DFT results

1. HfNbNi2 [P4/mmm], external pressure of 9 GPa: DFT (LDA) density of states at the Fermi level 1.002 states/eV per atom